Calculations on chlorine atoms randomly occupying silicon lattice sites in Ni2Si (dinickel silicide) (space group Pnma) (6.2 per 100 lattice sites, or 19% of the Si sites, atoms at rest, averaged over directions) with LDA + Kubo-Greenwood on PBEsol geometries (remark: many defects may have changed form on relaxing) yield a residual resistivity ρ0 of 130 μΩ cm and a residual resistivity per unit defect concentration of 21 μΩ cm per % of sites.
Calculations on an In atom (with a share of the trapped electrons; neighbours O at 2.13, 2.15 and 2.23 Å; nearest metal In at 2.89 Å; 2.62 Å from the defect) at interstitial H (charge -1; as a hydroxyl; nearest metals In at 2.6 Å, In at 2.7 Å, In at 2.7 Å, In at 2.7 Å and In at 2.7 Å) in amorphous In-Ga-Zn oxide (In:Ga:Zn = 4:1:1) with LAK ΔSCF on r2SCAN geometries (remark: not checked against measurements; a learned potential made the glass; the structure isn't a minimum in HSE06; it may ionize in a larger cell; metals trap two of the electrons, and in HSE06 such forms are almost never as stable as charge +1; without the cell's charged background, about 0.2 eV higher per unit of positive charge) yield an In 3d XPS binding energy shift vs. the mean over In atoms in the defect-free film of -0.03 eV.
Calculations on the complex formed by a substitutional germanium impurity at the silicon site and hydrogen in an interstitial position in beta-silicon nitride (net spin 0 μB at charge +1 and 1 μB at charge 0) with DD-r2SCAN (remark: it has rearranged away from the named sites; one charge is never the lowest (negative U); one vibration describes it poorly; the carrier changes its orbital on the way; such barriers missed their lab check, and real ones can be far lower) yield a classical hole trapping barrier from configuration-coordinate potential energy curves, defect charge 0 before capture of 0.61 eV.
Calculations on the reaction Ni(Me2amd)* + Cl* + H(Me2amd)(g) → Ni(Me2amd)2* + HCl(g) (Me2amd = N,N'-dimethylacetamidinate) at the added Ni atom (originally bonded to 4 Cl) on NiCl2(10-14) with one added NiCl2 unit (1.44 nm² cell) with RPBE//r2SCAN+rVV10 (remark: not checked against measurements; another spin state is close in energy) yield a reaction energy of the ligand's uptake of 0.33 eV.